First-principles data

Task: estimate the r2SCAN result for the strontium chromium nitride Sr$_{3}$CrN$_{3}$ (P6$_{3}$/m).
Answer: computed band-gap energy 0.00 eV

Task: estimate the HSE06 result for Al$_{3}$AsTe$_{3}$ (Cm).
Answer: computed band-gap energy 1.20 eV

Task: estimate the HSE06 result for BeAu$_{2}$SiSe$_{4}$ (I$\bar{4}$).
Answer: computed band-gap energy 1.36 eV

Task: estimate the r2SCAN result for the calcium titanium oxide Ca$_{2}$TiO$_{4}$ (Fd$\bar{3}$m).
Answer: computed band-gap energy 4.45 eV

Task: estimate the HSE06+D3 result for chalcopyrite BeSnAs$_{2}$.
Answer: computed band-gap energy 1.26 eV

Task: estimate the HSE06 result for α-strontium cyanamide.
Answer: computed band-gap energy 4.90 eV

Task: estimate the HSE06 result for pyrochlore indium germanate.
Answer: computed band-gap energy 3.09 eV
In experiments on In2Ge2O7 (C2/m), the band gap is 4.43 eV.

Q: What does HSE06 give for ordered Sr$_{0.5}$Ca$_{0.5}$O (P4/mmm)?
A: The computed band-gap energy is 4.94 eV.